Simulation summary

| Compound | Symmetry | Method | Energy of formation [eV/atom] |
|---|---|---|---|
| ordered Mg$_{0.5}$Zn$_{0.5}$Se$_{0.25}$Te$_{0.75}$ | Pm | GGA-PBEsol | -0.63 |